Computed values

GGA-PBEsol gives CaCuO2 (P4/mmm) (uniaxial strain ∥ [110]: +0.75%) a mean density of states in a window of roughly ±0.2 eV centred on EF of 0.176 states/eV per atom, a mean Fermi speed of 6.672 10⁵ m/s, a strain energy of 0.625 meV atom⁻¹ and an axial stress under uniaxial loading (tensile positive) of 2.346 GPa. HSE gives ZrTaSi2 (P21/m) a mean density of states in a window of roughly ±0.2 eV centred on EF of 0.364 states/eV per atom. r²SCAN predicts that BaScAu2 (P4/mmm) has a mean density of states in a window of roughly ±0.2 eV centred on EF of 0.856 states/eV per atom, a mean Fermi speed of 4.113 10⁵ m/s, a free-carrier plasma energy averaged over all directions of 4.227 eV, an unscreened plasma energy in the basal plane of 4.297 eV, a c-axis Drude plasma frequency of 4.084 eV and a mean ρ0 × λ over crystal directions of 11.76 10⁻¹⁶ Ω m². DFT-LDA predicts that Pt3TeS2Se3 (Cm) (uniaxial strain ∥ [010]: -3%) has a mean density of states in a window of roughly ±0.2 eV centred on EF of 0.132 states/eV per atom.